PET-OMat-S (machine-learned potential) predicts that ordered Mg0.25Zn0.75O in P3m1 (under biaxial strain of -1% in the (0001) plane) has a strain-induced change in total energy of 1.632 meV/atom and a mean in-plane stress σ∥ (positive = tensile) of -2.097 GPa. LAK gives PtTaTe4 in P2/m a DOS near EF (about ±0.2 eV) of 0.545 states/eV per atom. PET-MAD-S 1.6 (machine-learned potential) gives Ge2SiC in P-4m2 (under biaxial strain of -2% in the (001) plane) an atomic volume of 16 Å^3/atom. PET-OMat-S (machine-learned potential) gives double perovskite Ba2ScNbO6 in Fm-3m a softest optical mode frequency at q = 0 (negative if unstable) of 97.07 cm⁻¹. GW (G0W0@PBE) gives Sb2SSeTe in R3m (remark: doubtful: the step to a band edge, which was taken from another method's bands, may not hold here) a computed lowest direct bandgap of 0.285 eV. PBEsol gives CuGa5Se8 in P-42m an atomic volume of 23 Å^3/atom. revPBE predicts that SnTi2SrO6 in P4/mmm (remark: doubtful: it includes the strain energy of another functional's geometry) has a formation energy per atom of -2.6 eV atom⁻¹. PBEsol gives Zn2Sr in Fd-3m a theoretical density of 5.598 g cm⁻³, a mean nearest-neighbour distance of 3.003 Å, a lattice constant a of 8.032 Å and a mean distance d_avg of the 6 nearest atoms from the Zn site of 2.840 Å.